| Compound | Symmetry | Case | Theory | Remark | net spin moment [μB/atom] |
|---|---|---|---|---|---|
| Zr2FeSi2 | C2/m | (010) surface, 7.7 Å film | DFT (PBEsol) | - | 0.2 |
| Fe2NiGa inverse Heusler alloy | - | (1 1 0) surface plane, 6.0 Å thin film | DFT (r2SCAN) | - | 1.5 |
| VPt3S3Se5 | Cm | sheet, 1 layer | HSE06+D3(BJ) | - | 0.1 |
| NdCoSi3 | I4mm | - | v2-sregTM | - | 0.7 |
| U2RuC2 | I4/mmm | - | DFT (r2SCAN) | - | 0.4 |
| Cs2MoOF5 | - | (100)-oriented slab, approximately 10 Å thick, {110} in cubic notation | DFT (PBEsol) | - | 0.1 |
| Mn2Hf3S8 | C2/m | - | hybrid DFT (HSE06) | - | 0.8 |
| USn3 | Pm-3m | (1 1 1) surface plane, 7.9 Å thin film | DFT (r2SCAN) | not the ground state; doubtful | 0.6 |